* PtBiS (P213, No. 198): BEEF-vdW D(E) averaged from about 0.4 eV below to about 0.4 eV above EF 0.451 states/eV per atom, modulus of rigidity (Hill average) 28.03 GPa, Young's modulus (Voigt–Reuss–Hill average) 75.69 GPa, elastic stiffness coefficient c11 128.8 GPa, elastic stiffness coefficient c12 62.03 GPa, elastic stiffness coefficient c44 24.93 GPa
* Cr2Ti3O8 (C2/m, No. 12), constrained to the Cu2Ti3O8 lattice: GGA-PBEsol D(E) averaged from about 0.4 eV below to about 0.4 eV above EF 0.325 states/eV per atom, spin polarization near the Fermi level 37.26 %, maximum site-projected spin moment 3.134 μ_B
* TaV2Nb2Si10 (I4/mmm, No. 139), at 7.5 gigapascals: r2SCAN meta-GGA D(E) averaged from about 0.4 eV below to about 0.4 eV above EF 0.332 states/eV per atom
* Sc4GeSe3 (P2/c, No. 13), -3% biaxial strain parallel to (001): AM05 D(E) averaged from about 0.4 eV below to about 0.4 eV above EF 0.411 states/eV per atom
* Pt5Cu7 (Cmmm, No. 65): HSE06 hybrid DFT D(E) averaged from about 0.4 eV below to about 0.4 eV above EF 0.444 states/eV per atom
* Sc8AsP3Se4 (R-3m, No. 166): r2SCAN+SOC D(E) averaged from about 0.4 eV below to about 0.4 eV above EF 0.391 states/eV per atom
* VAg8 (I4/mmm, No. 139), AFM stacking of FM (101) layers: GGA-PBEsol D(E) averaged from about 0.4 eV below to about 0.4 eV above EF 0.580 states/eV per atom, maximum site-projected spin moment 2.543 μ_B, total energy referenced to the ferromagnetically initialised calculation -50.04 meV per V atom
* Ba2Ni3PdP8 (P-4m2): DFT-LDA D(E) averaged from about 0.4 eV below to about 0.4 eV above EF 0.365 states/eV per atom